First-principles data

| Crystal | Space group | System | Method | Remark | Sole stable charge state [e] |
|---|---|---|---|---|---|
| monoclinic As2Se3 | P21/c | B on As's site, on the 4e site with 3 Se neighbours at a mean 2.42 Å | r2SCAN+rVV10 with HSE06 band edges | a further charge may be stable | 0.00 |
| 3C-SiC | F-43m | Pb on Si's site | r2SCAN with HSE06 band edges | - | 0.00 |
| indium phosphide (InP) | - | P-site Sb | HSE06 | - | 0.00 |
| tetragonal barium titanate | - | Ti-site Zr | r2SCAN with HSE06 band edges | the perfect host is probably unstable at 0 K | 0.00 |
| 2H-WS2 | P63/mmc | Te on S's site | HSE06 | - | 0.00 |
| cuprite (cuprous oxide) | - | Cu-site K | r2SCAN with HSE06 band edges | - | 0.00 |
| zinc-blende InSb | F-43m | B on In's site | r2SCAN+rVV10 with HSE06 band edges | this method missed its lab check | 0.00 |
| cubic SrTiO3 | Pm-3m | Pb on Sr's site | DD-RSH-CAM | a further charge may be stable | 0.00 |
| trigonal tellurium | #152 | interstitial O atom | HSE06 | a further charge may be stable; a lower state may be missing; this method missed its lab check | 0.00 |
| rhombohedral antimony telluride | - | Sb-site As | DD-RSH-CAM | this method missed its lab check | 0.00 |
| α-SnO | P4/nmm | Be on Sn's site | HSE06 | this method missed its lab check | 0.00 |
| alpha-silicon nitride | - | interstitial K atom | r2SCAN with HSE06 band edges | the carriers may be the host's own; a lower state may be missing; a further charge may be stable | 1 |
| gallium antimonide (GaSb) | - | Ga-site Y | DD-RSH-CAM | - | 0.00 |
| zinc selenide (ZnSe) | - | Zn-site Ni | DD-RSH-CAM | this method missed its lab check | 0.00 |
| tetragonal lead titanate | - | Ti-site Sn | HSE06 | a further charge may be stable | 0.00 |
| rutile (titanium dioxide) | - | Ti-site Hf | r2SCAN with HSE06 band edges | - | 0.00 |
| GeSi<sub>3</sub> | #115 | Si-site Ru, an ordered alloy, on the 1c site with 4 Si neighbours at a mean 2.36 Å | HSE06 | a further charge may be stable; this method missed its lab check | 0.00 |
| rhombohedral bismuth telluride | #166 | Bi-site As | DD-RSH-CAM | this method missed its lab check | 0.00 |
| c-boron phosphide | - | P-site N | r2SCAN with HSE06 band edges | - | 0.00 |
| zinc-blende GaAs | F-43m | N on As's site | r2SCAN with HSE06 band edges | - | 0.00 |
| aluminum arsenide (AlAs) | - | As-site N | r2SCAN with HSE06 band edges | - | 0.00 |
| In<sub>3</sub>AlAs<sub>4</sub> | #215 | interstitial O atom, an ordered alloy | HSE06 | a lower state may be missing; this method missed its lab check | 0.00 |
| 2H-WSe2 | P63/mmc | interstitial Pt | r2SCAN+rVV10 with HSE06 band edges | a lower state may be missing; a further charge may be stable | 0.00 |
| germanium (Ge) | - | interstitial Pd atom | DD-RSH-CAM | a lower state may be missing; a further charge may be stable; this method missed its lab check | 0.00 |